DFT results

DSH predicts that Li2BaSiTe4 (I-42m) has a theoretical largest Eg near the Fermi energy of 1.779 eV and a theoretical gap between the highest occupied and lowest unoccupied levels of 1.779 eV. PET-OMat-S (machine-learned potential) gives tetragonal Zr3Fe (P4/mmm, No. 123) a lowest Γ-point phonon frequency excluding acoustic modes (imaginary reported as negative) of 82.32 cm-1. vdW-DF3-opt1 predicts that AgSbSe3 (C2/m) (remark: doubtful: it includes the strain energy of another functional's geometry) has an E_f of -0.1 eV per atom. TM predicts that a S atom occupying a Se lattice site (next to 1 Se) in monoclinic lanthanum diselenide (P2_1/c, No. 14) (1 in every 16 substituted) (remark: doubtful: it includes the strain energy of another functional's geometry) has a substitutional energy of -0.1 eV. DFT (PBEsol) gives Pb substituting for Ag (3-fold site) in Ag2VAsO6 (P-1) (1 in 8) a unit-cell edge length a of 6.324 Å, a b of 6.470 Å, a unit-cell edge length c of 7.180 Å, a mean distance between the dopant and its 2 nearest neighbours of 2.441 Å and a volume change per atom of 0.156 %. vdW-DF2 predicts that a neutral Ni-on-Mg antisite (next to 10 Mg, 1 Ni and 1 Sn) in hexagonal Mg14NiSn (P-6m2, No. 187) (supercell size: 32 atoms) has a mean density of states in a window of roughly ±0.4 eV centred on EF of 0.396 states/eV per atom. r2SCAN meta-GGA predicts that a neutral Y-on-vanadium antisite in rhombohedral Y2VIr3 (R-3m, No. 166) (supercell size: 24 atoms) has a mean density of states in a window of roughly ±0.4 eV centred on EF of 0.526 states/eV per atom. r²SCAN+rVV10 gives tetragonal MnAu4Ag(101) surface (P4/mmm, No. 123) (t_film = 6.3 Å) (remark: not the ground state) a workfunction of 4.8 eV. r2SCAN meta-GGA gives a Fe atom occupying an Al lattice site in L12 titanium trialuminide (1 in every 24 substituted) a mean density of states in a window of roughly ±0.4 eV centred on EF of 0.470 states/eV per atom, a spin polarization near EF of -4.59 % and a largest atomic spin magnetic moment of 2.467 Bohr magnetons. r2SCAN meta-GGA predicts that a (10-10)-cut slab of Y3PtZn3Si2 (roughly 12 angstroms thick, using the ordered phase's crystallographic axes, outermost yttrium atoms replaced by lutetium) has a workfunction of 3.2 eV. DFT-LDA predicts that a neutral F vacancy defect in trigonal TeP2O6F2 (P-3, No. 147) (supercell size: 33 atoms) has a M_tot per cell of 1 Bohr magnetons and a largest atomic spin magnetic moment of 0.220 Bohr magnetons. DFT (PBEsol) gives a neutral N vacancy (next to 1 Nb and 5 Ti) in HfTi4NbN6 (Pm) (24-atom cell) a mean density of states in a window of roughly ±0.4 eV centred on EF of 0.412 states/eV per atom. mBEEF predicts that tetragonal Y2CuGa(110) surface (P4/mmm, No. 123) (t_film = 9.7 Å) (remark: doubtful: it includes the strain energy of another functional's geometry) has a surface energy of 1.1 J/m2. HSE06 hybrid DFT gives a neutral Ag vacancy defect (site 2 of 3) in tetragonal Sr2Ag4ZnSn3 (P-4m2, No. 115) (30-atom supercell, elemental reference states) (remark: doubtful: it includes the strain energy of another functional's geometry) a formation enthalpy of 0.8 eV. r²SCAN+rVV10 predicts that monoclinic ordered Mo0.75W0.25O3 (Cm, No. 8) (remark: doubtful) has a hole effective mass mh* harmonically averaged over directions of 1.701 m0. DFT (PBEsol) gives a Te atom occupying a P lattice site (site 1 of 2) in monoclinic ordered AlP0.4As0.4Sb0.2 (Cm, No. 8) (1 in every 10 substituted) a substitutional energy of 1.2 eV. HSE12 gives tetragonal YNb2Ru3 (P4/mmm, No. 123) a mean density of states in a window of roughly ±0.2 eV centred on EF of 0.514 states/eV per atom. MS-B86bl gives tetragonal CrIr2Zn (P4/mmm, No. 123) (remark: doubtful: it includes the strain energy of another functional's geometry) an E_f of -0.2 eV per atom. DFT (PBEsol) predicts that rhombohedral ScRh4Ga3 (R-3m, No. 166) has an atomic volume of 14 Å³ per atom. DFT-LDA predicts that the (11-20) surface of CaPtAs (P-6m2) (8.4 Å film) has a workfunction of 4.3 eV. HSE06 hybrid DFT predicts that a neutral Se vacancy defect (next to 1 Cu and 3 In) in rhombohedral CuBiIn4Se8 (R3m, No. 160) (supercell size: 28 atoms) has a theoretical largest Eg near the Fermi energy of 0.870 eV and a theoretical gap between the highest occupied and lowest unoccupied levels of 0.870 eV. HSE06 hybrid DFT predicts that a Si atom occupying a C lattice site (next to 4 Mo and 2 W) in orthorhombic ordered W0.5Mo0.5C (Imm2, No. 44) (1 in every 16 substituted) has a mean density of states in a window of roughly ±0.4 eV centred on EF of 0.156 states/eV per atom. r2SCAN meta-GGA predicts that the (100) surface of LaYBC2 (I4mm) (5.6 Å film) has an average distance from each atom to its closest neighbor of 1.836 Å and a shortest interatomic distance of 1.452 Å. r2SCAN meta-GGA predicts that a N atom occupying a P lattice site in B1 indium monophosphide (1 in every 16 substituted) (remark: doubtful) has a substitutional energy of 1.2 eV.